When beryllium incorporated on the carbon sublattice (BeC) in 4H-SiC (P63mc, No. 186) (4H polytype, charge -1, spin 1/2, on the quasi-cubic site of C, about Cs symmetry, nucleus: Si with 4 C at 1.88 to 1.90 Å, 4.76 Å from the atom with the most spin, mean of 2 alike) is calculated with r²SCAN on HSE06 geometries, the ∫(ρ↑ − ρ↓) dV over the atom's Voronoi cell is 0.013 electrons. We ran r²SCAN on HSE06 geometries on the sulfur–titanium complex (SO–TiHf) in baddeleyite-type HfO2 (charge -2, spin 1, on the O site with 3 Hf at a mean 2.08 Å, about C1 symmetry, nucleus: O with 3 Hf at 2.10 to 2.15 Å and 1 Ti at 2.22 Å, 2.22 Å from the atom with the most spin) and found that its ∫(ρ↑ − ρ↓) dV over the atom's Voronoi cell is 0.045 electrons.